| Compound | Space group | System | Functional | Remark | Result |
|---|---|---|---|---|---|
| (Zn, Zr) co-doped layered hexagonal AlN with 16.7% Zn and 16.7% Zr on the cation sites, layers held flat | - | clamped to the wurtzite phase's (0001) plane at +3% biaxial strain, one quasi-random Al32Zn8Zr8N48 cell | r²SCAN+rVV10 | not checked against measurements | a-axis length 3.317 angstrom; lattice parameter c 4.471 angstrom |
| α-cristobalite SiO2(101) surface with 4.9 single silanol groups per nm² | - | Br atom (bonded to Ta; Br-Ta 2.48 Å; one of 4 alike) of intact adsorbed TaBr5, coverage 0.61 per nm² | r²SCAN ΔSCF on r²SCAN+rVV10 geometries | not checked against measurements | ΔBE Br 3d5/2 vs. gaseous TaBr5 reference averaged over 5 Br atoms bonded to Ta -1.29 eV; Br 3d5/2 initial-state CLS relative to the Br bonded to Ta in the free TaBr5 molecule, mean of 5 such atoms -0.63 eV; final-state effect on the Br 3d5/2 BE shift, referenced to Br bonded to Ta in the gas-phase TaBr5 molecule (average of 5 such atoms) -0.66 eV |
| the reaction MoH2Cp2* → MoH2(Cp)* + (Cp)* on Mo(110) precovered with 11.4 H per nm² | - | 1.75 nm² cell | r²SCAN+rVV10//rev-vdW-DF2 | the same calculation in rev-vdW-DF2 missed its lab check on clean surfaces' barriers; an adsorbate's ring lies on the surface, and has nearly left its metal; an adsorbed state may be short-lived | transition-state energy relative to the adsorbed reactant 0.20 eV |
| otherwise clean GaP(110) | - | reaction PHC(CH3)3* → PH* + H* + CH2C(CH3)2(g) (β-hydride elimination; the group's β H atom goes to a surface P atom that is bonded to its site) at two bonded surface atoms (Ga-PHC(CH3)3 and P-H), 1.25 nm² cell | transition-state theory on r²SCAN+rVV10 | not checked against measurements | log10 of the rate coefficient for crossing the barrier, in s⁻¹, at 400 °C -4.8; log10 of the rate coefficient for crossing the barrier, in s⁻¹, at 550 °C -1.5; log10 of the rate coefficient for crossing the barrier, in s⁻¹, at 700 °C 0.8 |
| bare WC(0001), ending in W | - | ordered monolayer of the carboxylic acid C11H5F17O2 (R-COOH → RCOO* + ½ H2, R = 1H,1H,2H,2H-perfluorodecyl), 3.42 molecules per nm², 1 per cell | optB88-vdW on rev-vdW-DF2 geometries | not checked against measurements; a carboxylate has bent over, and binds through its carbon too | energy change per molecule on reaction of the gas with the uncoated surface (negative if energy is released) -2.98 eV |
| V_C-H complex near the interface of SiO2 on polar 4H-SiC faces | - | 3.8 Å into the 4H-SiC from interface 1, the Si face, (0001), of 4H-SiC against SiO2 | HISS | one site in one model; the passivant doesn't stay bonded at the defect; the same calculation in HSE06 missed its lab check | position of the 0/-1 charge transition level relative to the valence-band maximum of 4H-SiC 2.69 eV |
| amorphous indium zinc oxide with an atomic In:Zn ratio of 2:1 | - | Zn atom (bonded to 5 O; 3.45 Å from the defect) at interstitial H (charge -1; as a hydroxyl; nearest metals In at 2.4 Å, In at 2.5 Å, In at 2.6 Å, Zn at 2.6 Å and In at 2.9 Å) | r2SCAN meta-GGA | such values missed their lab check; a learned potential made the glass; the structure isn't a minimum in HSE06; it may ionize in a larger cell; metals trap two of the electrons, and in HSE06 such forms are almost never as stable as charge +1; includes a lasting rearrangement of the glass; the sign means little, as η is near 1 | ⁶⁷Zn NMR quadrupolar coupling parameter C_Q -9.4 MHz; quadrupolar asymmetry 0.98 |
| Ru at the coincidence interface of Mo(110) with β-Si3N4(0001) | - | one solute atom per 1.05 nm², matched at 15:2 surface cells, rotated by 19.5°, Si3N4 strained by 3.6% and 1.5% | RPBE | the same calculation in r2SCAN missed its lab check; an idealized interface, with no sites tried inside the Si3N4; the fracture surfaces are metastable; the parted face has a broken bond, near which the guest sits; includes a transfer of charge that parted faces wouldn't have | Rice-Wang embrittlement energy per solute atom, signed negative for embrittlers and positive for cohesion enhancers, solute ending up on the Si3N4 fracture surface 1.17 eV |
| 4H-SiC(0001), with one H on each top Si atom, after replacing 3.1 H per nm² by Br | - | 0.98 nm² cell | RPBE//r²SCAN+rVV10 | on the hexagonally stacked one of this polytype's two terraces; r2SCAN+rVV10 missed its lab check on level shifts | shift of the vacuum level from the unmodified surface, relative to the potential deep in the slab 0.31 eV |
| RhSi (rhodium monosilicide) | Pnma, #62 | He trapped at a vacancy of Rh, He next to 6 Si and 4 Rh, including the vacancy's formation, He taken from He gas, removed Rh referred to the pure element | PBEsol on rescaled r²SCAN geometries | not checked against measurements | solution energy E_sol excluding zero-point energy 4.31 eV; solution energy including r2SCAN zero-point energy 4.41 eV |
| cubic Y2O3 | Ia-3 | F on O's site next to F on O's site, charge +1, spin 1/2, about C1 symmetry, nucleus: F with 4 Y at 2.29 to 2.42 Å, part of the defect, 2.42 Å from the atom with the most spin | HSE06 hybrid DFT | this charge is never the stable one; in a test radical the isotropic part was over 25% off the all-electron value | isotropic part of the fluorine-19 hyperfine coupling 200 MHz; anisotropic ¹⁹F hyperfine constant b (A∥ = a + 2b) 26.9 MHz |
| wurtzite aluminium nitride | P63mc, #186 | defect pair of oxygen replacing nitrogen and oxygen replacing nitrogen (ON–ON), charge -2, C1 symmetry, local vibrational mode: the only one, mainly a stretch of Al-O | HSE06 at r²SCAN's lattice | may lie within the host's longitudinal optical band | ω_harm 945 cm-1 |
| amorphous gallium zinc oxide with an atomic Ga:Zn ratio of 1:2 | - | Zn atom (bonded to 4 O; 3.61 Å from the defect) at interstitial H (charge -1; as a hydroxyl; nearest metals Ga at 2.3 Å, Ga at 2.5 Å, Ga at 2.5 Å, Zn at 3.0 Å and Zn at 3.5 Å) | HSE06 on r²SCAN geometries | such values missed their lab check; a learned potential made the glass; metals trap two of the electrons, and in HSE06 such forms are almost never as stable as charge +1 | ⁶⁷Zn NMR quadrupolar coupling parameter C_Q -14.1 MHz |
| bare Ru(0001) | - | surface Ru atom (bonded to H and 9 Ru; level with the adsorbate-free surface's top heavy atom) beside intact adsorbed Hf(OiPr)4, coverage 0.63 per nm² | RPBE ΔSCF on r²SCAN+rVV10 geometries | its lab check passed, but had no case like this | Ru 3d5/2 binding energy (referenced to the Fermi level, calibrated to one measured line) 279.64 eV; EB(Ru 3d5/2) − EB(substrate Ru 3d5/2) -0.36 eV |
| Si4O5N2/Si(001) interface | - | O atom (bonded to 2 Si at 1.61 to 1.67 Å with an angle of 168°; 4.8 Å from the defect's centre; 0.5 Å into the amorphous Si4O5N2 from the interface) at an O vacancy with added H (charge -1; 2.1 Å into the amorphous Si4O5N2 from the interface) in a stack | r²SCAN ΔSCF on HSE06 geometries | atoms' shifts narrowly missed their lab check; one small model of the interface | ΔBE (O 1s, same atom, with defect minus without) -0.46 eV |
| clean Pt(111) | - | ordered monolayer of the phosphonic acid C12H24F3O3P (R-PO(OH)2 → RPO3H* + ½ H2, R = 12,12,12-trifluorododecyl), 3.75 molecules per nm², 1 per cell | rev-vdW-DF2 | this kind of calculation missed its lab check | film thickness from the topmost atom of the uncoated substrate to the topmost atom of the monolayer, ignoring hydrogen 14.8 angstrom |